DFT results

SOGGA predicts that a PdAgF$_{4}$(100) slab (C2/m, #12) (slab thickness = 3.6 Å) (remark: doubtful: it includes the strain energy of another functional's geometry) has an E$_{surf}$ of 0.16 J/m^2.
r2SCAN predicts that the (110) surface of CuZnAs (F-43m) (4.1 Å film) has an E$_{surf}$ of 0.54 J/m^2.
r2SCAN gives a MnP-type WP(010) slab (Pnma, #62) (slab thickness = 9.7 Å) an E$_{surf}$ of 2.12 J/m^2.
HSE06 gives a Ta$_{4}$Rh(110) slab (I4/m, #87) (slab thickness = 5.0 Å) (remark: doubtful: it includes the strain energy of another functional's geometry) an E$_{surf}$ of 3.58 J/m^2.
PBEsol+D3 gives the (010) surface of Li2O (Pnma) (4.6 Å film) (remark: doubtful: it includes the strain energy of another functional's geometry) an E$_{surf}$ of 1.36 J/m^2.
HSE06 gives a Zr$_{4}$TaC$_{4}$(100) slab (I4/m, #87) (slab thickness = 3.6 Å) (remark: doubtful: it includes the strain energy of another functional's geometry) an E$_{surf}$ of 2.61 J/m^2.
LDA gives a Rb$_{2}$HgGeSe$_{4}$(001) slab (I-42m, #121) (slab thickness = 10.4 Å) (remark: doubtful: it includes the strain energy of another functional's geometry) an E$_{surf}$ of 0.70 J/m^2.
HSE06 gives a Sc$_{2}$S$_{3}$(010) slab (Fddd, #70) (slab thickness = 5.1 Å) an E$_{surf}$ of 0.49 J/m^2.
r2SCAN predicts that a Mg$_{4}$Pt$_{2}$Ga$_{3}$(100) slab (C2/m, #12) (slab thickness = 13.6 Å) has an E$_{surf}$ of 0.95 J/m^2.
HISS gives a Cu$_{2}$SiS$_{3}$(010) slab (Imm2, #44) (slab thickness = 10.8 Å) (remark: doubtful: it includes the strain energy of another functional's geometry) an E$_{surf}$ of 0.28 J/m^2.
PBEsol gives an InGeI$_{3}$(110) slab (Cmcm, #63) (slab thickness = 8.3 Å) an E$_{surf}$ of 0.16 J/m^2.
mBEEF predicts that a Hf$_{2}$ZrNi(110) slab (P4/mmm, #123) (slab thickness = 6.7 Å) (remark: doubtful: it includes the strain energy of another functional's geometry) has an E$_{surf}$ of 1.69 J/m^2.
r2SCAN gives the (100) surface of Ta2CoSi2 (C2/m) (4.2 Å film) an E$_{surf}$ of 2.63 J/m^2.
SevenNet-0 (machine-learned potential) predicts that a Zr$_{2}$Ni$_{4}$ZnAl(10-10) slab (P-3m1, #164) (slab thickness = 3.5 Å) has an E$_{surf}$ of 2.16 J/m^2.
PET-OMat-S (machine-learned potential) predicts that a EuAu$_{2}$Ge$_{2}$(100) slab (I4/mmm, #139) (slab thickness = 6.6 Å) has an E$_{surf}$ of 0.70 J/m^2.
r2SCAN predicts that the (001) surface of MgZrSb (I4/mmm) (14.7 Å film) has an E$_{surf}$ of 0.57 J/m^2.